DFT results

* (101̄0)-oriented hexagonal cobalt metal surface (No. 191), 11.2 Å thick layer: PBEsol magnetic moment 1.69 μB/atom
* orthorhombic Mn-Cu-Fe-Al compound MnCuFe₃Al₃ (No. 44): r2SCAN (remark: doubtful: it relaxed to a cell whose proportions differ from the given one's by over 8%) magnetic moment 0.78 μB/atom
* TiVO4 (Pmma), (100) surface, 3.8 Å film: HSE06 magnetic moment 0.17 μB/atom
* Zr-Pd-Ni compound Zr₂PdNi₂, (100)-oriented film, around 10 Å in thickness, indices relative to the ordered structure's axes, outermost Ni exchanged for Fe: PBEsol magnetic moment 0.22 μB/atom
* trigonal BaCoO₂ (barium cobalt oxide) (No. 152), (101̄0) facet, 6.6 Å thick layer: GAM magnetic moment 0.75 μB/atom
* BaOsFeO6 (P312), (11-20) surface, 7.6 Å film: HSE06 magnetic moment 0.52 μB/atom
* rhombohedral cobalt(IV) oxide (No. 166): HSE06+D3(BJ) magnetic moment 0.33 μB/atom
* SmPdP (P63/mmc), (11-20) surface, 8.3 Å film: PBEsol magnetic moment 1.76 μB/atom
* Fe-Pt-Pd compound Fe₃Pt₂Pd, (101)-oriented film, ~10 Å slab cut parallel to the {301} planes of the tetragonal parent structure: LDA magnetic moment 1.63 μB/atom
* (101̄1)-oriented rhombohedral Mo-Cr compound Mo₆Cr₇ surface (No. 166), 4.1 Å thick layer: mBEEF (remark: doubtful) magnetic moment 0.88 μB/atom
* tetragonal MnPt₇Si₂ (manganese platinum silicide) (No. 139), (100) facet, 5.9 Å thick layer: LDA (remark: not the ground state) magnetic moment 0.45 μB/atom
* TlMnSbI6 (P312), (11-20) surface, 15.0 Å film: r2SCAN magnetic moment 0.56 μB/atom